First-principles data

Tb16LiP15 in Im-3m, (100) slab / DFT (PBEsol) / E_surf 0.83 J m-2
Mg2Rh3Ga in Cmmm, (131) surface / r2SCAN meta-GGA / E_surf 1.78 J m-2
InAcSr in P6_3/mmc, (10-12) slab / r2SCAN meta-GGA / E_surf 0.71 J m-2
TmSb15Br48 in Cm, (110) surface / r2SCAN+rVV10 / E_surf 0.17 J m-2
InZnPSe in R3m, (01-15) slab / r2SCAN+rVV10 (remark: may be polar) / E_surf 0.92 J m-2
BiKO2 in C2/c, (010) slab / r2SCAN+rVV10 / E_surf 0.33 J m-2
GaCsS3 in P2_1/c, (100) slab / r2SCAN meta-GGA / E_surf 0.14 J m-2
BaAl2Sb2O7 in R32, (0001) surface / r2SCAN meta-GGA / E_surf 0.65 J m-2
HfZrTi2As2 in I4mm, (110) surface / r2SCAN meta-GGA / E_surf 1.84 J m-2
GdBr2Cl in C2/m, (001) slab / r2SCAN+rVV10 / E_surf 0.08 J m-2
Ag16ScGa7B8Se32 in I-4, (110) surface / r2SCAN meta-GGA / E_surf 0.29 J m-2
delafossite AlAuO2 in R-3m, (01-12) slab / r2SCAN meta-GGA / E_surf 1.01 J m-2